Within HSE, a P interstitial defect in ordered Mg0.75Cd0.25Te [P-43m] (ordered phase of the alloy) (remark: a lower state may be missing; this method missed its lab check) is found to have a lower end of the stable charge-state range of -1 e.

A substitutional Ce impurity at the Zr site in ordered Hf0.5Zr0.5O2 [P2_1] (ordered phase of the alloy) was studied in HSE (remark: a charge may not be stable; the carriers may be the host's own; a further charge may be stable; not checked against measurements), where its lower end of the stable charge-state range equals -2 e.

A substitutional Ir impurity at the Al site in ordered Sc0.125Al0.875N [Cm] (ordered alloy, Wyckoff position 2a, coordinated by 4 N at an average distance of 1.91 Å) was studied in r²SCAN with HSE06 band edges (remark: a charge may not be stable), where its lower end of the stable charge-state range equals -4 e.

Within HSE, a substitutional Pt impurity at the Ga site in GaP (gallium monophosphide) (remark: a charge may not be stable) is found to have a lower end of the stable charge-state range of -3 e.

Within HSE, Nb on Ge's site in Ge4Se3S [P-1] (an ordered alloy, on the 2i site with 1 S + 2 Se neighbours at a mean 2.53 Å) is found to have a lower end of the stable charge-state range of -1 e.

Within HSE, a substitutional Ni impurity at the Al site in ordered Ga0.25Al0.75P [P-43m] (ordered phase of the alloy) (remark: a charge may not be stable; this method missed its lab check) is found to have a lower end of the stable charge-state range of -2 e.

Within DD-RSH-CAM, a substitutional F impurity at the S site in rhombohedral molybdenum(IV) sulfide (3a site, CN = 3 (Mo), d_avg = 2.40 Å) (remark: a charge may not be stable; this method missed its lab check) is found to have a lower end of the stable charge-state range of -1 e.

Within HSE, a substitutional Cu impurity at the Ge site in ordered GeSe0.25S0.75 [P-1] (ordered alloy, Wyckoff 2i, site coordination 2 S + 1 Se, d_avg = 2.48 Å) (remark: a charge may not be stable; this method missed its lab check) is found to have a lower end of the stable charge-state range of -3 e.

Within r²SCAN with HSE06 band edges, interstitial Co in Dy2O3 [Ia-3] (remark: a lower state may be missing; a further charge may be stable) is found to have a lower end of the stable charge-state range of -1 e.

An As interstitial defect in rocksalt lead monoselenide [Fm-3m] was studied in r²SCAN+rVV10 with HSE06 band edges (remark: a lower state may be missing; a further charge may be stable; this method missed its lab check), where its lower end of the stable charge-state range equals -1 e.

An Ag interstitial defect in α-beryllium monoxide was studied in HSE (remark: a lower state may be missing; the guest may have taken a host atom's site; the carriers may be the host's own; a further charge may be stable; this method missed its lab check), where its lower end of the stable charge-state range equals -1 e.

A Cr interstitial defect in ordered Mg0.5Zn0.5Se [P-4m2] (ordered phase of the alloy) was studied in r²SCAN+rVV10 with HSE06 band edges (remark: a lower state may be missing; a further charge may be stable), where its lower end of the stable charge-state range equals 0.00 e.

A Pt interstitial defect in cubic scandium(III) oxide was studied in HSE (remark: a further charge may be stable; a lower state may be missing; the guest may have taken a host atom's site; this method missed its lab check), where its lower end of the stable charge-state range equals -2 e.